Simulation summary

Crystal	Case	Functional	Remark	Result
reaction Ru(CH2CHCHCH2)(PhEt)* → Ru(PhEt)* + CH2CHCHCH2* on Ru(0001)	PhEt: ethylbenzene	r²SCAN+rVV10//rev-vdW-DF2	the same calculation in rev-vdW-DF2 missed its lab check; a bond is so stretched that an adsorbate may be little more than its pieces; DFT didn't follow the whole path	activation barrier relative to the adsorbed reactant 0.56 eV
splitting of adsorbed CH into adsorbed carbon and hydrogen atoms on the iridium (111) surface already carrying 9.7 oxygen atoms per square nanometer	slab cell with a surface area of 1.03 nm²	optB88-vdW//rev-vdW-DF2	the same calculation in rev-vdW-DF2 missed its lab check on clean surfaces' barriers; the layer rearranges into a higher form than its reference, and a lower one may exist; the barrier may be too high, as the path starts above the reactants' lowest state; the search may have missed a lower arrangement of the layer	activation barrier relative to the adsorbed reactant 1.71 eV; E_TS − E(separately adsorbed products) 0.11 eV
reaction Rh(CH2CHCHCH2)(Cp)* → Rh(cyclo[CCHCHCHCH])(CH2CHCHCH2)* + H* on Rh(211) precovered with 7.3 CO per nm²	slab cell with a surface area of 1.78 nm²	RPBE//rev-vdW-DF2	-	activation barrier relative to the adsorbed reactant 1.55 eV; saddle-point energy with respect to the gaseous reactant 1.57 eV
MoO(CH2CHCH2)* → MoO* + CH2CHCH2* on Mo(111)	-	r²SCAN+rVV10//rev-vdW-DF2	the same calculation in rev-vdW-DF2 missed its lab check; DFT didn't follow the whole path	activation barrier relative to the adsorbed reactant 0.69 eV
CH3NC(CH2)NCH3* → CH3NC(CH2)NCH2* + H* step on the (101) face of Al/Cu-terminated θ-CuAl2	-	optB88-vdW//rev-vdW-DF2	the same calculation in rev-vdW-DF2 missed its lab check	activation barrier relative to the adsorbed reactant 1.19 eV
the reaction CHCC* → CHC* + C* on Hf/N-terminated HfN(100)	-	rev-vdW-DF2	this method missed its lab check; the barrier may be too low, as DFT didn't follow the whole path; a much lower path may exist	activation barrier relative to the adsorbed reactant 2.00 eV
CHC(CH)N* → CHCCH* + N* on Co/Si-terminated CoSi2(110)	-	optB88-vdW//rev-vdW-DF2	the same calculation in rev-vdW-DF2 missed its lab check; the surface itself rearranges	activation barrier relative to the adsorbed reactant 1.68 eV
step Al(N(CH3)2)3* ⟶ Al(N(CH3)2)2* + N(CH3)2* over Al/Ni-terminated NiAl(110) bearing 6.1 × 10¹⁴ Cl atoms cm⁻²	slab cell with a surface area of 1.64 nm²	r²SCAN+rVV10//rev-vdW-DF2	the same calculation in rev-vdW-DF2 missed its lab check on clean surfaces' barriers; the layer rearranges into a higher form than its reference, and a lower one may exist; the search may have missed a lower arrangement of the layer	activation barrier relative to the adsorbed reactant 1.01 eV; saddle-point energy with respect to the gaseous reactant -1.56 eV; transition-state destabilisation relative to the clean surface, both energies referenced to the gas (positive = less stable) 0.45 eV
the reaction Al(N(CH3)2)2F* → Al(N(CH3)2)F* + N(CH3)2* on Al-terminated Ni2Al3(10-11)	-	r²SCAN+rVV10//rev-vdW-DF2	the same calculation in rev-vdW-DF2 missed its lab check	activation barrier relative to the adsorbed reactant 0.89 eV; saddle-point energy with respect to the gaseous reactant -2.68 eV
SiH3Cl* → SiH2Cl* + H* on F-precovered, Si-terminated tetragonal MoSi2(112) (16.9 F/nm²)	slab cell with a surface area of 1.24 nm²	optB88-vdW//rev-vdW-DF2	the same calculation in rev-vdW-DF2 missed its lab check on clean surfaces' barriers; the surface itself rearranges; the layer has a lower arrangement that the search missed; the layer rearranges into a higher form than its reference, and a lower one may exist; may include a further rebuilding of the surface	activation barrier relative to the adsorbed reactant 1.85 eV